Computed values

| Compound | Symmetry | Functional | Result |
|---|---|---|---|
| tetragonal TiRhGa5 | No. 123 | DFT (r2SCAN) | number of 4p electrons per gallium atom in filled states 2.1; occupied Ga 4p band centre relative to E_F -4.36 eV |
| KCoC4O4 | C2/c | DFT (r2SCAN) | number of 3p electrons per potassium atom in filled states 6.0; occupied K 3p band centre relative to the VBM -13.07 eV; number of 3d electrons per cobalt atom in filled states 7.8; occupied Co 3d band centre relative to the VBM -1.70 eV; number of 2p electrons per carbon atom in filled states 2.3; occupied C 2p band centre relative to the VBM -5.34 eV |
| monoclinic MgAg2Ga6 | No. 14 | DFT (r2SCAN) | number of 4d electrons per silver atom in filled states 9.7; occupied Ag 4d band centre relative to E_F -5.62 eV; number of 4s electrons per gallium atom in filled states 1.3; occupied Ga 4s band centre relative to E_F -5.87 eV; number of 4p electrons per gallium atom in filled states 2.1; occupied Ga 4p band centre relative to E_F -3.75 eV |
| rhombohedral CrMnFeAl | No. 160 | DFT (r2SCAN) | number of 3p electrons per aluminum atom in filled states 2.7; occupied Al 3p band centre relative to E_F -3.52 eV |
| LiBa3TcO6 | C2/c | DFT (r2SCAN) | number of 5p electrons per barium atom in filled states 5.8; occupied Ba 5p band centre relative to the VBM -12.18 eV; number of 4d electrons per technetium atom in filled states 4.5; occupied Tc 4d band centre relative to the VBM -4.31 eV; number of 2p electrons per oxygen atom in filled states 5.1; occupied O 2p band centre relative to the VBM -3.15 eV |
| Ag3Au12Sn | P4/mmm | DFT (r2SCAN) | number of 4d electrons per silver atom in filled states 9.9; occupied Ag 4d band centre relative to E_F -4.54 eV; number of 5d electrons per gold atom in filled states 9.8; occupied Au 5d band centre relative to E_F -4.37 eV; number of 5s electrons per tin atom in filled states 1.7; occupied Sn 5s band centre relative to E_F -7.33 eV |
| orthorhombic Ca2VN3 | No. 64 | DFT (r2SCAN) | number of 3d electrons per vanadium atom in filled states 3.2; occupied V 3d band centre relative to the VBM -3.03 eV; number of 2p electrons per nitrogen atom in filled states 4.4; occupied N 2p band centre relative to the VBM -2.17 eV |
| hexagonal Y2Fe12As7 | No. 174 | DFT (r2SCAN) | number of 4d electrons per yttrium atom in filled states 2.4; occupied Y 4d band centre relative to E_F -3.42 eV; number of 3d electrons per iron atom in filled states 6.7; occupied Fe 3d band centre relative to E_F -3.07 eV; number of 4s electrons per arsenic atom in filled states 1.6; occupied As 4s band centre relative to E_F -12.61 eV |
| Sc8CSe4S3 | R-3m | DFT (r2SCAN) | number of 3d electrons per scandium atom in filled states 1.9; occupied Sc 3d band centre relative to E_F -3.43 eV; number of 2p electrons per carbon atom in filled states 3.5; occupied C 2p band centre relative to E_F -3.01 eV; number of 4p electrons per selenium atom in filled states 4.8; occupied Se 4p band centre relative to E_F -4.67 eV |
| cubic Fr2HgF6 | No. 225 | DFT (r2SCAN) | number of 5d electrons per mercury atom in filled states 9.3; occupied Hg 5d band centre relative to the VBM -5.60 eV; number of 2p electrons per fluorine atom in filled states 5.6; occupied F 2p band centre relative to the VBM -1.74 eV |
| orthorhombic Rb2NiMnSe4 | No. 70 | r2SCAN+rVV10 | number of 4p electrons per selenium atom in filled states 4.8; occupied Se 4p band centre relative to E_F -2.46 eV |
| YCo2B6 | Immm | DFT (r2SCAN) | number of 4d electrons per yttrium atom in filled states 2.0; occupied Y 4d band centre relative to E_F -4.51 eV; number of 3d electrons per cobalt atom in filled states 7.8; occupied Co 3d band centre relative to E_F -2.72 eV; number of 2p electrons per boron atom in filled states 2.6; occupied B 2p band centre relative to E_F -5.50 eV |
| orthorhombic Y3RuO7 | No. 38 | DFT (r2SCAN) | number of 4d electrons per yttrium atom in filled states 1.1; occupied Y 4d band centre relative to the VBM -2.79 eV; number of 4d electrons per ruthenium atom in filled states 5.5; occupied Ru 4d band centre relative to the VBM -4.20 eV; number of 2p electrons per oxygen atom in filled states 4.9; occupied O 2p band centre relative to the VBM -2.46 eV |
| tetragonal TaCoAl5 | No. 123 | DFT (r2SCAN) | number of 5d electrons per tantalum atom in filled states 4.4; occupied Ta 5d band centre relative to E_F -2.98 eV; number of 3d electrons per cobalt atom in filled states 8.2; occupied Co 3d band centre relative to E_F -2.21 eV; number of 3p electrons per aluminum atom in filled states 2.2; occupied Al 3p band centre relative to E_F -4.33 eV |
| orthorhombic Y4Ni3Sn | No. 25 | DFT (r2SCAN) | number of 5p electrons per tin atom in filled states 3.2; occupied Sn 5p band centre relative to E_F -2.39 eV |
| tetragonal Cs2VBr5 | No. 107 | r2SCAN+U+rVV10 | number of 5p electrons per cesium atom in filled states 6.0; occupied Cs 5p band centre relative to the VBM -7.19 eV; number of 3d electrons per vanadium atom in filled states 3.5; occupied V 3d band centre relative to the VBM -1.78 eV; number of 4p electrons per bromine atom in filled states 5.5; occupied Br 4p band centre relative to the VBM -1.95 eV |
| monoclinic Ra2CaPaO6 | No. 12 | DFT (r2SCAN) | number of 6d electrons per protactinium atom in filled states 1.8; occupied Pa 6d band centre relative to E_F -2.63 eV; number of 5f electrons per protactinium atom in filled states 1.6; occupied Pa 5f band centre relative to E_F -1.48 eV; number of 2p electrons per oxygen atom in filled states 4.9; occupied O 2p band centre relative to E_F -1.59 eV |
| rhombohedral Ba2SrPd9 | No. 166 | DFT (r2SCAN) | number of 5p electrons per barium atom in filled states 5.9; occupied Ba 5p band centre relative to E_F -13.22 eV; number of 4d electrons per palladium atom in filled states 9.5; occupied Pd 4d band centre relative to E_F -2.31 eV |
| trigonal CsCaCrCl6 | No. 149 | r2SCAN+U+rVV10 | number of 5p electrons per cesium atom in filled states 6.0; occupied Cs 5p band centre relative to the VBM -6.05 eV; number of 3d electrons per chromium atom in filled states 4.4; occupied Cr 3d band centre relative to the VBM -1.79 eV; number of 3p electrons per chlorine atom in filled states 5.6; occupied Cl 3p band centre relative to the VBM -1.41 eV |
| cubic TiRhZn2 | No. 216 | DFT (r2SCAN) | number of 3d electrons per titanium atom in filled states 3.1; occupied Ti 3d band centre relative to E_F -1.87 eV; number of 4d electrons per rhodium atom in filled states 8.5; occupied Rh 4d band centre relative to E_F -2.73 eV; number of 3d electrons per zinc atom in filled states 10; occupied Zn 3d band centre relative to E_F -7.43 eV |
| monoclinic SnSb3As | No. 9 | r2SCAN+rVV10 | number of 5p electrons per antimony atom in filled states 3.1; occupied Sb 5p band centre relative to the VBM -2.76 eV; number of 4s electrons per arsenic atom in filled states 1.8; occupied As 4s band centre relative to the VBM -10.59 eV; number of 4p electrons per arsenic atom in filled states 3.4; occupied As 4p band centre relative to the VBM -2.99 eV |
| tetragonal Y4Rh2IrCu | No. 123 | DFT (r2SCAN) | number of 3d electrons per copper atom in filled states 9.7; occupied Cu 3d band centre relative to E_F -3.27 eV |
| KAu3In4 | P4/mmm | DFT (r2SCAN) | number of 3p electrons per potassium atom in filled states 6.0; occupied K 3p band centre relative to E_F -14.47 eV; number of 5d electrons per gold atom in filled states 9.6; occupied Au 5d band centre relative to E_F -4.77 eV; number of 5s electrons per indium atom in filled states 1.3; occupied In 5s band centre relative to E_F -5.25 eV |
| tetragonal CaZr2Pt2 | No. 139 | DFT (r2SCAN) | number of 4d electrons per zirconium atom in filled states 3.2; occupied Zr 4d band centre relative to E_F -2.58 eV; number of 5d electrons per platinum atom in filled states 8.9; occupied Pt 5d band centre relative to E_F -4.33 eV |